YFeSn2 [P-1]
functional: r²SCAN
elastic tensor component C45: -2.7 GPa
elastic tensor component C46: -0.8 GPa
elastic tensor component C56: 0.2 GPa

ordered Rb₀.₅Li₀.₅Br [Cmcm]
functional: r²SCAN+rVV10
elastic tensor component C11: 33.0 GPa
elastic tensor component C12: 19.1 GPa
elastic tensor component C13: 8.4 GPa
elastic tensor component C22: 30.3 GPa
elastic tensor component C23: 11.0 GPa
elastic tensor component C33: 28.8 GPa